Calculated properties

Crystal  Case  Theory  Remark  Result
CuAu (101)/anatase-structured titanium dioxide (101) interface  -  r2SCAN+rVV10 with HSE06 band edges  -  n-type barrier height 0.25 eV
holmium (101̄0) on top of gadolinium niobate (010)  -  r2SCAN+rVV10 with HSE06 band edges  this method failed a lab check: a barrier's change between two metals on one substrate; 4f levels left out  n-type barrier height 0.55 eV; p-type barrier height 4.64 eV
a-Si₀.₉Mg₀.₁O₁.₉/4H-SiC  -  r2SCAN with hybrid band edges  a learned potential made the glass; this method failed a lab check: barrier for electrons  electron tunneling barrier 2.948 eV
B substituting for Si at the PdSi(001)/Si(111) interface  1.3×10¹⁴ atoms/cm²  HSE  an idealized interface; the same calculation in r2SCAN failed its lab check  n-type Schottky barrier height 1.04 eV; φ_B,p 0.11 eV
YGe deposited on Ga₂AsSb (001)  -  r2SCAN with HSE06 band edges  this method failed its lab check  n-type barrier height -0.15 eV; p-type barrier height 0.56 eV
PdHg (111) on top of Ga₃PO₇ (112̄0)  -  r2SCAN+rVV10 with HSE06 band edges  this method failed a lab check: a barrier's change between two metals on one substrate  n-type barrier height 2.62 eV; p-type barrier height 2.85 eV
Al_Si substitutional defect at the Ti₃SiC₂(0001)//4H-SiC(0001) interface  3.05×10¹⁴ atoms/cm²  HSE  the cell has a built-in field; a lone dopant may differ; an idealized interface; the same calculation in r2SCAN failed its lab check on Si and Ge  n-type Schottky barrier height 2.37 eV; φ_B,p 0.76 eV
GdSi2 on InGaP2(001)  -  r2SCAN with HSE06 band edges  this method failed its lab check; 4f levels left out  n-type barrier height 0.69 eV; p-type barrier height 1.04 eV